[DFT (PBEsol)] Zn6S2SeTe3 (P3m1), Ga substituting for Zn (site 4 of 6), 5.56% Ga (remark: doubtful: the moment doesn't fit the electron count, so bands are partly filled on this k-mesh): net spin magnetisation per cell = 0.875 μ_B, maximum local spin moment = 0.192 μ_B
[DFT (r2SCAN)] WO3 (tungsten trioxide) (No. 59), Nb substitutional on W, biaxial ε_∥ = -1% on (100), doping level 1/8 (remark: doubtful: the moment doesn't fit the electron count, so bands are partly filled on this k-mesh): net spin magnetisation per cell = 0.807 μ_B, maximum local spin moment = 0.058 μ_B
[DFT (r2SCAN)] HfTi2VO8 (Pm), neutral Hf-on-Ti antisite (site 2 of 2), 24-atom cell: net spin magnetisation per cell = 2 μ_B, maximum local spin moment = 0.794 μ_B
[revPBE] 2H-molybdenum disulfide (No. 194), Bi substitutional on S, 1 of 16 replaced: net spin magnetisation per cell = 0.990 μ_B, maximum local spin moment = 0.122 μ_B
[DFT (PBE)] Mg2TiGeO6 (No. 146), Bi substitutional on Mg (site 1 of 2), 1 of 8 replaced (remark: doubtful): net spin magnetisation per cell = 0.995 μ_B, maximum local spin moment = 0.212 μ_B
[revPBE] Ag2InGaS4 (No. 82), neutral Ag monovacancy (site 2 of 2), simulation box of 32 atoms (remark: doubtful): net spin magnetisation per cell = 0.029 μ_B, maximum local spin moment = 0.002 μ_B
[LAK] BaSrTi2O6 (BST50) (No. 99), neutral Ti monovacancy (6-fold site), simulation box of 40 atoms (remark: doubtful): net spin magnetisation per cell = 4 μ_B
[DFT (r2SCAN)] Mg4HfTiO8 (No. 12), neutral Ti antisite on the Mg site (4-fold site), simulation box of 28 atoms (remark: doubtful): net spin magnetisation per cell = 0.071 μ_B
[PBE+D3(BJ)] In2Ga2SSe3 (No. 156), Cd substitutional on Ga (next to 1 Ga and 3 Se), 1 of 8 replaced (remark: doubtful: the moment doesn't fit the electron count, so bands are partly filled on this k-mesh): net spin magnetisation per cell = 0.556 μ_B, maximum local spin moment = 0.042 μ_B
[DFT (LDA)] GaBNP (No. 187), C substitutional on N, 1 of 9 replaced: net spin magnetisation per cell = 1 μ_B, maximum local spin moment = 0.218 μ_B
[DFT (PBEsol)] InGa2N3 (No. 156), C substitutional on N (site 2 of 6), 1 of 18 replaced (remark: doubtful): net spin magnetisation per cell = 0.107 μ_B, maximum local spin moment = 0.012 μ_B
[RPBE] wurtzite ZnO (P63mc), Mn substituting for Zn, 1 in 18: net spin magnetisation per cell = 4.998 μ_B, maximum local spin moment = 4.450 μ_B
[DFT (PBE)] Na6AuCuO4 (Cmmm), neutral Na vacancy (site 3 of 4), 48-atom cell: net spin magnetisation per cell = 1 μ_B, maximum local spin moment = 0.128 μ_B
[DFT (PBE)] TiVO3 (No. 148), neutral native vanadium interstitial, simulation box of 40 atoms (remark: not the ground state; doubtful: the moment doesn't fit the electron count, so bands are partly filled on this k-mesh): net spin magnetisation per cell = 13.14 μ_B, maximum local spin moment = 1.645 μ_B
[DFT (PBE)] Li2ZrTeO6 (No. 146), vanadium substitutional on Te, 1 of 4 replaced: net spin magnetisation per cell = 0.999 μ_B, maximum local spin moment = 0.175 μ_B
[DFT (PBEsol)] Mn2CrO4 (No. 15), N substitutional on O (next to 2 Cr and 2 Mn), 1 of 16 replaced: net spin magnetisation per cell = 7 μ_B, maximum local spin moment = 4.111 μ_B
[DFT (PBE)] Na3Cl2I (P-3m1), S substituting for I, under +2.4% of biaxial strain in the (0001) plane (on the ordered crystal's own axes), 1 in 4 (remark: doubtful): net spin magnetisation per cell = 1 μ_B
[DFT (PBEsol)] Y2TaNbO8 (No. 5), neutral native Nb interstitial, simulation box of 24 atoms: net spin magnetisation per cell = 1 μ_B, maximum local spin moment = 0.311 μ_B
[DFT (LDA)] ordered GaAs0.5Sb0.5 (No. 156), neutral Sb antisite on the Ga site (next to 1 As and 3 Sb), simulation box of 36 atoms (remark: doubtful): net spin magnetisation per cell = 0.001 μ_B
[DFT (LDA)] NbOI2 (P1), neutral Nb vacancy, 32-atom cell (remark: doubtful): net spin magnetisation per cell = 0.001 μ_B, maximum local spin moment = 0.001 μ_B
[PBE+D3] KBr (potassium bromide) (No. 166), S substitutional on Br, biaxial ε_∥ = -2.4% on (111), doping level 1/16: net spin magnetisation per cell = 1 μ_B, maximum local spin moment = 0.843 μ_B
[r²SCAN+rVV10] CaCrO4 (I41/amd), neutral O vacancy, 36-atom cell: net spin magnetisation per cell = 2 μ_B, maximum local spin moment = 1.297 μ_B
[DFT (PBE)] Ba2MnMoO6 (No. 139), neutral native Mo interstitial, simulation box of 30 atoms (remark: doubtful: the moment doesn't fit the electron count, so bands are partly filled on this k-mesh): net spin magnetisation per cell = 12.77 μ_B, maximum local spin moment = 4.237 μ_B
[DFT (LDA)] Mo2STe3 (P3m1), Sb substituting for Te (site 3 of 3), 16.7% Sb (remark: doubtful): net spin magnetisation per cell = 0.200 μ_B, maximum local spin moment = 0.136 μ_B